Simulation summary

PBE+SOC gives a two-dimensional (2D) nanosheet of niobium tungsten selenide NbWSe4 a work function of 5.3 eV.
MACE-MPA-0 (machine-learned potential) gives CsCl-type CoSi [Pm-3m] a formation energy of -0.4 eV/atom. Measurements on CoSi (P213) find a formation enthalpy of -100 kJ/mol (298 K).